First-principles data

| compound | space group | case | functional | result |
|---|---|---|---|---|
| Ni2V2O7 | C2/m | S substituting for O (2-fold site), 1 in 21 | r²SCAN | lattice constant a 6.556 Å; lattice constant b 8.457 Å; lattice constant c 4.910 Å; change in volume per atom 2.887 % |
| LaNiO3 | R-3c | V substituting for Ni, 12.5% V | r²SCAN | lattice constant a 5.491 Å; lattice constant c 13.15 Å; mean distance from the doped site to its 6 nearest neighbours 1.871 Å; change in volume per atom 1.580 % |
| Hf3C2Si | P63/mmc | Ge substituting for Si, 25% Ge | r²SCAN | lattice constant a 3.296 Å; lattice constant c 18.58 Å; mean distance from the doped site to its 6 nearest neighbours 2.851 Å; change in volume per atom 0.397 % |
| SrB2C2 | I4/mcm, #140 | - | HSE | lattice constant a 5.381 Å; lattice constant c 8.149 Å; density 3.751 g/cm³; mean distance to the nearest neighbour 1.805 Å; shortest distance between two atoms 1.538 Å |
| V3Ca2O8 | C2/m, #12 | - | HSE | lattice constant a 11.15 Å; lattice constant b 6.168 Å; lattice constant c 4.859 Å; density 3.850 g/cm³; mean distance to the nearest neighbour 1.909 Å; β of the conventional cell 111.3 ° |
| LaGaAl | P63/mmc | Si substituting for Al, 1 in 8 | r²SCAN | lattice constant a 4.330 Å; lattice constant c 9.020 Å; mean distance from the doped site to its 3 nearest neighbours 2.493 Å; change in volume per atom -1.235 % |
| NiCsF3 | R3m, #160 | Co_Ni (site 1 of 2), on 1 of 6 sublattice sites | r²SCAN | lattice constant a 6.138 Å; lattice constant c 22.26 Å; mean distance from the doped site to its 6 nearest neighbours 2.040 Å; change in volume per atom 0.279 % |
| Cu5Pt4Ge | P-1, #2 | - | r²SCAN | lattice constant a 4.452 Å; lattice constant b 5.294 Å; lattice constant c 6.122 Å |